Simulation summary

| Formula | Symmetry | Method | Remark | Energy of mixing ΔE$_{mix}$ (reference states: CuAlO$_2$ and CuLaO$_2$, both in space group R$\bar{3}$m) [meV/atom] |
|---|---|---|---|---|
| monoclinic Cu$_3$LaAl$_2$O$_6$ | No. 12 | SCAN | doubtful: it includes the strain energy of another functional's geometry | 148.8 |